compound & space group & theory & remark & result \\
\hline
Y2Ni3PtAs4 & P-4m2, No. 115 & r²SCAN & - & interband ε2 (0.5 eV) 45; interband ε2 (0.75 eV) 49; interband ε2 (1 eV) 33; interband ε2 (1.25 eV) 25; interband ε2 (1.5 eV) 20; interband ε2 (2 eV) 17 \\
Y3Mg2Pt3 & P63/mcm, No. 193 & r²SCAN & metallic, and in good metals electrons carry most of the heat & bulk over shear modulus 2.90; longitudinal sound speed 3.69 km/s; transverse sound speed 1.79 km/s; mean sound speed 2.02 km/s; Debye temperature 215 K; minimum lattice thermal conductivity 0.52 W/(m K) \\
Zr2CuGa2 & P4/mbm, No. 127 & r²SCAN & - & states at the Fermi level per eV per atom of its element (Zr 4d) 0.63; states at the Fermi level per eV per atom of its element (Cu 3d) 0.13; states at the Fermi level per eV per atom of its element (Ga 4s) 0.022; states at the Fermi level per eV per atom of its element (Ga 4p) 0.21 \\
CoRh4Pt5 & Pmmm, No. 47 & r²SCAN & - & net magnetic moment 0.0 μB per atom \\
InSiAs & Imm2, No. 44 & r²SCAN+rVV10 & - & elastic constant (C11) 126 GPa; elastic constant (C12) 24.8 GPa; elastic constant (C13) 47.9 GPa; elastic constant (C22) 131 GPa; elastic constant (C23) 52.1 GPa; elastic constant (C33) 110 GPa \\
PaPt3 & P63/mmc, No. 194 & r²SCAN & - & wavelength (dip in reflectance) 550 nm; reflectance (dip in reflectance) 44 % \\
Rb4NpF10 & I4/m, No. 87 & r²SCAN+U & - & formation energy -3.1 eV per atom \\
La2FeC2 & Pnma, No. 62 & r²SCAN & - & mean Bader charge (La) 1.35 e; mean Bader charge (Fe) 0.31 e; mean Bader charge (C) -1.51 e \\